Computed values

compound & symmetry & system & method & result \\
\hline
cubic In2O3 & - & Cu replacing In (Cu_In), charge -1, spin 1/2, on the In site with 6 O at a mean 2.19 Å, about C2 symmetry, nucleus: In with 6 O at 2.13 to 2.23 Å, 3.72 Å from the atom with the most spin, mean of 2 alike & PBEsol on HSE06 geometries & e²Qq/h of ¹¹⁵In 112 MHz; spin density integrated over the atom's Voronoi cell 0.001 electrons \\
InGaZnO4 & P2/m & Al on Zn's site next to a vacancy of In, Ga and Zn ordered in rows, charge -1, spin 1/2, on the In site with 6 O at a mean 2.19 Å, about Cs symmetry, nucleus: In with 6 O at 2.10 to 2.28 Å, 2.22 Å from the atom with the most spin, mean of 2 alike & HSE06 & e²Qq/h of ¹¹⁵In 154 MHz; EFG asymmetry (Vxx − Vyy)/Vzz 0.54; spin density integrated over the atom's Voronoi cell -0.005 electrons; site-projected net spin of s character (PAW sphere) -0.003 electrons; local p-channel spin population (PAW-sphere projection) -0.005 electrons \\